Simulation summary

Sr3GeN3 (R-3) was studied in HSE06 with spin–orbit coupling, where its undoped carriers of each sign (600 K) equals 5.7e+16 per cm³ and its undoped carriers of each sign (900 K) equals 1.4e+18 per cm³.
Sr6CdZr(BO3)6 (R-3) was studied in r2SCAN, where its rms displacement at 298 K (B, c) equals 0.082 Å, its rms displacement at 298 K (B, perpendicular to c) equals 0.082 Å, its rms displacement at 298 K (O, c) equals 0.094 Å and its rms displacement at 298 K (O, perpendicular to c) equals 0.102 Å.